First-principles data

## alpha-Al2O3 [R-3c], hafnium–hydrogen defect pair (Hf_Al–H_i), total spin moment of 1 μB in the -1 charge state and 0 μB in the -2 charge state, with a metastable structure in the -1 charge state
DD-r2SCAN results
remark: one vibration describes it poorly; such values missed their lab check
Huang-Rhys parameter for charge state -1, from the relaxed geometry of charge state -2: 41
effective phonon energy at charge -1, -1/-2 configuration coordinate: 36 meV
Huang-Rhys parameter for charge state -2, from the relaxed geometry of charge state -1: 42
effective phonon energy at charge -2, -1/-2 configuration coordinate: 51 meV
PL FWHM (0 K, hole capture, initial charge -2): 0.63 eV

## HCl-mediated Ta–O bond scission in the Ta2O5 model cluster TaO(OH)2-OTaO(OH)2 in water, microsolvated by 3 additional H2O, c(preassociated etchant) = 1 mol/L, entering ligand first adds to the metal center
PBE0-D3(BJ)/SMD//B3LYP-D4 results
remark: this method missed its lab check; rough, as its top isn't a saddle; the metal has fewer neighbors than in many solids, so may react far more easily than its film; the metal may hold too few waters; ωB97M-V's barriers on metals are below measured ones; forms with a further bridge, which can be much lower, were left out
Gibbs energy of activation at 25 °C taken as the largest increase from the reactants or any preceding minimum on or off the reaction path: 58.3 kJ mol⁻¹
log10 of the per-bond transition state theory rate in s⁻¹ at 25 °C with 1 M preformed etchant complex: 2.6

## amorphous In-Zn oxide (In:Zn = 1:5), O atom (of a hydroxyl; neighbours Zn at 1.97 Å (which has 5 O), Zn at 2.03 Å (5 O), Zn at 2.10 Å (5 O); H at 0.969 Å; 0.97 Å from the defect) at interstitial H (charge +1; as a hydroxyl; nearest metals Zn at 2.4 Å, Zn at 2.5 Å, Zn at 2.6 Å, Zn at 2.6 Å and Zn at 2.7 Å), 1 eV broadening, energy scale calibrated to ZnO's measured peak
LAK with a full core hole on r2SCAN geometries results
remark: such values missed their lab check; a learned potential made the glass; includes a lasting rearrangement of the glass
oxygen K-edge XAS onset (0.25 Mb cross-section threshold): 533.41 eV
absorption-weighted mean photon energy ⟨E⟩ at the O K edge from 528 to 548 eV: 539.61 eV
photon energy of the 1st of 2 absorption maxima at the oxygen K edge: 536.6 eV
energy of the 2nd of 2 maxima in the oxygen K-edge X-ray absorption spectrum: 538.7 eV

## HF-mediated Si–O bond scission in the SiO2 model cluster SiF3-OSiH3 in water, 6 extra explicit H2O, [etchant] = 1 M, associative pathway
LC-ωPBE-D3(BJ)/SMD//B3LYP-D4 results
remark: this method missed its lab check
free energy of the pre-reaction complex with respect to the isolated reactants at 25 °C: 31.8 kJ mol⁻¹
Gibbs free energy at 25 °C of adduct intermediate Int1 referenced to the infinitely separated reactants: -8.2 kJ mol⁻¹
Gibbs free energy of TS2 (Si–O bond formation) relative to the separated reactants at 25 °C: 20.7 kJ mol⁻¹
Gibbs free energy change from the separated reactants to the second intermediate, an adduct, at 25 °C: -0.3 kJ mol⁻¹
ΔG(separated reactants → adduct IM3) at 25 °C: -6.5 kJ mol⁻¹
Gibbs free energy of TS4 (Si–O cleavage and H transfer) relative to the separated reactants at 25 °C: 18.8 kJ mol⁻¹

## Sn-doped GaAs (F-43m, 6.25% of As sites substituted, 1.4×10²¹ cm⁻³), neutral dopants in a periodic supercell, undoped r2SCAN lattice parameters, without SOC
LAK on r2SCAN geometries results
remark: the same calculation in HSE06 missed its lab check
computed dopant-induced band-gap change ΔEg between host-derived band edges: -0.235 eV

## amorphous InZnO_x (In/Zn = 1/1), Zn atom (neighbours O at 1.92, 1.93, 1.99 and 2.10 Å; nearest metal Zn at 2.98 Å), pristine, quenched model 5
LAK ΔSCF on r2SCAN geometries results
remark: not checked against measurements; a learned potential made the glass
Zn 2p core-level shift (CLS) from the mean Zn binding energy in the pristine film: -0.25 eV

## gas-phase oxygen transfer Ru(cymene) + N2O → RuO(cymene) + N2, cymene: p-cymene
PW6B95-D3(BJ)//ωB97X-D3(BJ) (ωB97X-V for some structures) results
remark: the same calculation in ωB97M-V missed its lab check on activation energies; a lower saddle may exist; a far lower saddle may exist
298 K activation enthalpy for the singlet channel measured from the separated-reactant asymptote: -24.0 kJ mol⁻¹

## SiO2 on the (001) surface of Si0.75Ge0.25 constrained in plane to the silicon lattice, Si atom (bonded to 4 Si at 2.35 to 2.37 Å; 2.4 Å from the defect's centre; 2.0 Å into the Si0.75Ge0.25 from the interface) at a Si vacancy (charge -1; spin moment 1 μB; 3.4 Å into the Si0.75Ge0.25 from the interface) in a stack
PBEsol ΔSCF on HSE06 geometries results
remark: atoms' shifts narrowly missed their lab check; one small model of the interface; the alloy is an ordered stand-in; the mean of any spin-split line; atoms move off their sites; a bond of the stack has broken; the defect has rebonded away from its first site; the frozen core made Si's shifts 12% too large in test molecules
ΔBE(Si 2p) vs. the interior average of defect-free Si0.75Ge0.25: -0.59 eV